DFT results

Bi2AlFeO6 (R3, No. 146), under uniaxial strain of -3% in the [0001] direction / WC (remark: not the ground state) / net magnetic moment μ: 0.5 Bohr magnetons per atom
thortveitite-type Mn2P2O7, biaxial ε∥ = -0.5%, (100) plane / AM05 / net magnetic moment μ: 0.9 Bohr magnetons per atom
MnO (R-3m, No. 166), biaxial ε∥ = -1%, (0001) plane / WC / net magnetic moment μ: 0.0 Bohr magnetons per atom
VSnS2Se2, 2D sheet, +1.5% in-plane uniaxial strain perpendicular to the shortest lattice vector / AM05 / net magnetic moment μ: 0.1 Bohr magnetons per atom
HoRu2Ge2 (I4/mmm, No. 139) / PW91 / net magnetic moment μ: 0.7 Bohr magnetons per atom
FeI2 (P-3m1, No. 164) / PW91 / net magnetic moment μ: 1.3 Bohr magnetons per atom
PdNi (P-6m2), +1.5% biaxial strain in the (10-10) plane, other dimensions held / LDA / net magnetic moment μ: 0.5 Bohr magnetons per atom
VMn3O8 (R-3m, No. 166), +2.25% axial strain along [11-20] at fixed cross-section / PBE+D3(BJ) / net magnetic moment μ: 0.8 Bohr magnetons per atom
CuSn2GeO4 (Cm, No. 8) / r²SCAN / net magnetic moment μ: 0.1 Bohr magnetons per atom
ReSSe (Imm2, No. 44) / PBE+D3(BJ) / net magnetic moment μ: 0.1 Bohr magnetons per atom
CoNiCu2 (Pmm2, No. 25), under uniaxial strain of +0.5% in the [001] direction / GGA-PBEsol / net magnetic moment μ: 0.5 Bohr magnetons per atom
Ba2Mn2OSe2F2 (I4/mmm, No. 139), in the ferromagnetic phase / LDA+U / net magnetic moment μ: 1.1 Bohr magnetons per atom
RbKDy2S4 (C2/m, No. 12), (001) biaxial strain, ε∥ = -3%, ε⊥ = 0 / GGA-PBE / net magnetic moment μ: 1.2 Bohr magnetons per atom
Sr2GaMnO5F (Pmmm, No. 47) / HSEsol (remark: not the ground state) / net magnetic moment μ: 0.3 Bohr magnetons per atom
FePt2Ni (P4/mmm, No. 123), under uniaxial strain of +2% in the [001] direction / revPBE / net magnetic moment μ: 1.2 Bohr magnetons per atom
Co2TiAg (Pmm2, No. 25), with the lattice vectors of Co2NiAg / r²SCAN / net magnetic moment μ: 0.6 Bohr magnetons per atom
FeMnPtNi (Pmmm, No. 47), (001) biaxial strain, ε∥ = +3%, ε⊥ = 0 / GGA-PBE / net magnetic moment μ: 0.0 Bohr magnetons per atom
MnPtNi6 (P4/mmm, No. 123) / GGA-PBEsol / net magnetic moment μ: 0.8 Bohr magnetons per atom
cubic double perovskite Sr2NiMoO6 / LDA / net magnetic moment μ: 0.2 Bohr magnetons per atom
CuV2O6 (P-1, No. 2), biaxial ε∥ = -1.5%, (010) plane / GGA-PBE / net magnetic moment μ: 0.1 Bohr magnetons per atom
VSnSe4 (P-3m1, No. 164), (0001) biaxial strain, ε∥ = -3.6%, ε⊥ = 0 / PBE+D3(BJ) / net magnetic moment μ: 0.2 Bohr magnetons per atom
CaCoSi2O6 pyroxene / PBE+U / net magnetic moment μ: 0.3 Bohr magnetons per atom
Fe4Ni (R-3m) / GGA-PBEsol / net magnetic moment μ: 2.2 Bohr magnetons per atom [expt.: Fe0.8Ni0.2 (alloy): saturation moment per atom = 2.22 μB]
CoZnO2 (P3m1, No. 156), biaxial ε∥ = -3%, (0001) plane / r²SCAN (remark: not the ground state) / net magnetic moment μ: 0.7 Bohr magnetons per atom